{"formula": "C10H12N2O3S", "sg": "P-1", "xc": "r²SCAN + spin-orbit coupling", "r2SCAN gap with the coupling [eV]": 2.45}